An O atom (bonded to 1 In, 1 Ga and 1 Zn; 3.41 Å from the defect) at interstitial H (charge +1; as a hydroxyl; nearest metals Ga at 2.4 Å, Zn at 2.4 Å, Zn at 2.6 Å, Zn at 2.9 Å and Zn at 3.2 Å) in amorphous InGaZnO4 (cooled at 270 K/ps) was studied in r2SCAN (remark: not checked against measurements; a learned potential made the glass; without the cell's charged background, about 0.2 eV higher per unit of positive charge; with the core hole its sign may differ), where its initial-state O 1s binding-energy shift (relative to its element's mean in the defect-free film) equals -0.18 eV and its initial-state O 1s binding-energy shift (relative to the same atom without the defect) equals 0.07 eV.